DFT results

LAK run on NbRh in Pmma (remark: not checked against measurements; the lattice has imaginary phonons at 295 K in one or more functionals) finished: specific Sharvin conductance, (111) plane = 1.02 ×10¹⁵ S/m², ballistic conductance per area, mean over all planes = 0.911 ×10¹⁵ S/m²
r²SCAN+SOC run on body-centered tetragonal In, r2SCAN structure finished: specific Sharvin conductance, (001) plane = 1.06 ×10¹⁵ S/m², specific Sharvin conductance, (100) plane = 0.949 ×10¹⁵ S/m², specific Sharvin conductance, (110) plane = 1.02 ×10¹⁵ S/m², specific Sharvin conductance, (101) plane = 1.00 ×10¹⁵ S/m², specific Sharvin conductance, (111) plane = 1.01 ×10¹⁵ S/m²
DFT (PBEsol) run on LiPt3B in P-62m, r2SCAN structure finished: specific Sharvin conductance, (0001) plane = 0.922 ×10¹⁵ S/m², specific Sharvin conductance, (101̄0) plane = 0.349 ×10¹⁵ S/m², specific Sharvin conductance, (112̄0) plane = 0.338 ×10¹⁵ S/m², specific Sharvin conductance, (101̄1) plane = 0.873 ×10¹⁵ S/m²
TASK run on MgPd₅P in P4/mmm (remark: not checked against measurements) finished: specific Sharvin conductance, (001) plane = 0.454 ×10¹⁵ S/m², specific Sharvin conductance, (100) plane = 0.343 ×10¹⁵ S/m², specific Sharvin conductance, (110) plane = 0.365 ×10¹⁵ S/m², specific Sharvin conductance, (101) plane = 0.411 ×10¹⁵ S/m², specific Sharvin conductance, (111) plane = 0.406 ×10¹⁵ S/m², ballistic conductance per area, mean over all planes = 0.415 ×10¹⁵ S/m²
hybrid DFT (HSE06) run on Ta₅Ge₃ in I4/mcm, r2SCAN structure finished: specific Sharvin conductance, (001) plane = 0.269 ×10¹⁵ S/m², specific Sharvin conductance, (100) plane = 0.226 ×10¹⁵ S/m², specific Sharvin conductance, (110) plane = 0.230 ×10¹⁵ S/m², specific Sharvin conductance, (101) plane = 0.266 ×10¹⁵ S/m², specific Sharvin conductance, (111) plane = 0.263 ×10¹⁵ S/m²
hybrid DFT (HSE06) run on Sc₅Re₂C₇ in Cmmm, r2SCAN structure, axes c < a < b finished: specific Sharvin conductance, (001) plane = 0.255 ×10¹⁵ S/m², specific Sharvin conductance, (100) plane = 0.360 ×10¹⁵ S/m², specific Sharvin conductance, (010) plane = 0.0849 ×10¹⁵ S/m², specific Sharvin conductance, (110) plane = 0.318 ×10¹⁵ S/m², specific Sharvin conductance, (101) plane = 0.289 ×10¹⁵ S/m², specific Sharvin conductance, (011) plane = 0.251 ×10¹⁵ S/m²
RPBE run on ordered Mg₀.₅Cd₀.₅Ag in Fm3̄m (remark: not checked against measurements) finished: specific Sharvin conductance, (001) plane = 0.773 ×10¹⁵ S/m², specific Sharvin conductance, (110) plane = 0.755 ×10¹⁵ S/m², specific Sharvin conductance, (111) plane = 0.793 ×10¹⁵ S/m², ballistic conductance per area, mean over all planes = 0.772 ×10¹⁵ S/m²
hybrid DFT (HSE06) run on Ba in Im-3m, r2SCAN structure (remark: the structure isn't fully relaxed) finished: specific Sharvin conductance, (001) plane = 0.271 ×10¹⁵ S/m², specific Sharvin conductance, (110) plane = 0.274 ×10¹⁵ S/m², specific Sharvin conductance, (111) plane = 0.275 ×10¹⁵ S/m²
hybrid DFT (HSE06) run on Ni₂Ga₃ in P3̄m1 (remark: not checked against measurements) finished: specific Sharvin conductance, (0001) plane = 0.495 ×10¹⁵ S/m², specific Sharvin conductance, (101̄0) plane = 0.636 ×10¹⁵ S/m², specific Sharvin conductance, (112̄0) plane = 0.622 ×10¹⁵ S/m², specific Sharvin conductance, (101̄1) plane = 0.607 ×10¹⁵ S/m², ballistic conductance per area, mean over all planes = 0.594 ×10¹⁵ S/m²
LAK run on YPd₂Si in Pnma, r2SCAN structure, axes c < b < a finished: specific Sharvin conductance, (001) plane = 0.175 ×10¹⁵ S/m², specific Sharvin conductance, (100) plane = 0.254 ×10¹⁵ S/m², specific Sharvin conductance, (010) plane = 0.346 ×10¹⁵ S/m², specific Sharvin conductance, (110) plane = 0.293 ×10¹⁵ S/m², specific Sharvin conductance, (101) plane = 0.214 ×10¹⁵ S/m², specific Sharvin conductance, (011) plane = 0.254 ×10¹⁵ S/m²
DFT (PBEsol) run on Mo₃Al₂C in P4₁32, r2SCAN structure finished: specific Sharvin conductance, (001) plane = 0.327 ×10¹⁵ S/m², specific Sharvin conductance, (110) plane = 0.314 ×10¹⁵ S/m², specific Sharvin conductance, (111) plane = 0.317 ×10¹⁵ S/m²
DFT (r2SCAN) run on YNi₂B₂C in I4/mmm, r2SCAN structure finished: specific Sharvin conductance, (001) plane = 0.671 ×10¹⁵ S/m², specific Sharvin conductance, (100) plane = 0.759 ×10¹⁵ S/m², specific Sharvin conductance, (110) plane = 0.807 ×10¹⁵ S/m², specific Sharvin conductance, (101) plane = 0.763 ×10¹⁵ S/m², specific Sharvin conductance, (111) plane = 0.797 ×10¹⁵ S/m²
DFT (PBEsol) run on HfCuSiAs in P4/nmm, r2SCAN structure finished: specific Sharvin conductance, (001) plane = 0.144 ×10¹⁵ S/m², specific Sharvin conductance, (100) plane = 0.322 ×10¹⁵ S/m², specific Sharvin conductance, (110) plane = 0.280 ×10¹⁵ S/m², specific Sharvin conductance, (101) plane = 0.307 ×10¹⁵ S/m², specific Sharvin conductance, (111) plane = 0.274 ×10¹⁵ S/m²
r²SCAN+SOC run on rammelsbergite (NiAs₂) in Pnnm, r2SCAN structure, axes c < a < b finished: specific Sharvin conductance, (001) plane = 0.468 ×10¹⁵ S/m², specific Sharvin conductance, (100) plane = 0.401 ×10¹⁵ S/m², specific Sharvin conductance, (010) plane = 0.420 ×10¹⁵ S/m², specific Sharvin conductance, (110) plane = 0.414 ×10¹⁵ S/m², specific Sharvin conductance, (101) plane = 0.476 ×10¹⁵ S/m², specific Sharvin conductance, (011) plane = 0.463 ×10¹⁵ S/m²
DFT (PBEsol) run on CaHgPb in P6₃/mmc, r2SCAN structure finished: specific Sharvin conductance, (0001) plane = 0.315 ×10¹⁵ S/m², specific Sharvin conductance, (101̄0) plane = 0.388 ×10¹⁵ S/m², specific Sharvin conductance, (112̄0) plane = 0.395 ×10¹⁵ S/m², specific Sharvin conductance, (101̄1) plane = 0.410 ×10¹⁵ S/m²
hybrid DFT (HSE06) run on PdSn₄ in Ccce, r2SCAN structure, axes c < a < b finished: specific Sharvin conductance, (001) plane = 0.392 ×10¹⁵ S/m², specific Sharvin conductance, (100) plane = 0.394 ×10¹⁵ S/m², specific Sharvin conductance, (010) plane = 0.354 ×10¹⁵ S/m², specific Sharvin conductance, (110) plane = 0.398 ×10¹⁵ S/m², specific Sharvin conductance, (101) plane = 0.390 ×10¹⁵ S/m², specific Sharvin conductance, (011) plane = 0.401 ×10¹⁵ S/m²
DFT (PBEsol) run on Sr₂Rh₅B₄ in Fmmm, r2SCAN structure, axes a < b < c finished: specific Sharvin conductance, (001) plane = 0.371 ×10¹⁵ S/m², specific Sharvin conductance, (100) plane = 0.409 ×10¹⁵ S/m², specific Sharvin conductance, (010) plane = 0.358 ×10¹⁵ S/m², specific Sharvin conductance, (110) plane = 0.406 ×10¹⁵ S/m², specific Sharvin conductance, (101) plane = 0.400 ×10¹⁵ S/m², specific Sharvin conductance, (011) plane = 0.387 ×10¹⁵ S/m²
hybrid DFT (HSE06) run on LaCoAl₄ in Pmma, r2SCAN structure, axes b < c < a finished: specific Sharvin conductance, (111) plane = 0.0918 ×10¹⁵ S/m²
r²SCAN+SOC run on Y₅Pd₂In₄ in Pbam, r2SCAN structure, axes c < a < b finished: specific Sharvin conductance, (111) plane = 0.392 ×10¹⁵ S/m²
DFT (PBEsol) run on L1₁-ordered PtCu (remark: not checked against measurements) finished: specific Sharvin conductance, (0001) plane = 0.527 ×10¹⁵ S/m², specific Sharvin conductance, (101̄0) plane = 1.01 ×10¹⁵ S/m², specific Sharvin conductance, (112̄0) plane = 1.04 ×10¹⁵ S/m², specific Sharvin conductance, (101̄1) plane = 1.01 ×10¹⁵ S/m², ballistic conductance per area, mean over all planes = 0.918 ×10¹⁵ S/m²
RPBE run on TiPt8 in I4/mmm (remark: not checked against measurements) finished: specific Sharvin conductance, (001) plane = 1.01 ×10¹⁵ S/m², specific Sharvin conductance, (100) plane = 0.938 ×10¹⁵ S/m², specific Sharvin conductance, (110) plane = 0.929 ×10¹⁵ S/m², specific Sharvin conductance, (101) plane = 1.01 ×10¹⁵ S/m², specific Sharvin conductance, (111) plane = 1.00 ×10¹⁵ S/m², ballistic conductance per area, mean over all planes = 0.972 ×10¹⁵ S/m²
DFT (PBEsol) run on YNiGe in Pnma, r2SCAN structure, axes b < a < c finished: specific Sharvin conductance, (001) plane = 0.377 ×10¹⁵ S/m², specific Sharvin conductance, (100) plane = 0.425 ×10¹⁵ S/m², specific Sharvin conductance, (010) plane = 0.586 ×10¹⁵ S/m², specific Sharvin conductance, (110) plane = 0.543 ×10¹⁵ S/m², specific Sharvin conductance, (101) plane = 0.409 ×10¹⁵ S/m², specific Sharvin conductance, (011) plane = 0.550 ×10¹⁵ S/m²
r²SCAN+SOC run on CaCu5-type LaCu₅, r2SCAN structure finished: specific Sharvin conductance, (0001) plane = 0.893 ×10¹⁵ S/m², specific Sharvin conductance, (101̄0) plane = 0.570 ×10¹⁵ S/m², specific Sharvin conductance, (112̄0) plane = 0.582 ×10¹⁵ S/m², specific Sharvin conductance, (101̄1) plane = 0.819 ×10¹⁵ S/m²
LAK run on RbC₈ in Fddd, r2SCAN structure, axes a < b < c finished: specific Sharvin conductance, (001) plane = 0.0811 ×10¹⁵ S/m², specific Sharvin conductance, (100) plane = 0.415 ×10¹⁵ S/m², specific Sharvin conductance, (010) plane = 0.395 ×10¹⁵ S/m², specific Sharvin conductance, (110) plane = 0.396 ×10¹⁵ S/m², specific Sharvin conductance, (101) plane = 0.406 ×10¹⁵ S/m², specific Sharvin conductance, (011) plane = 0.372 ×10¹⁵ S/m²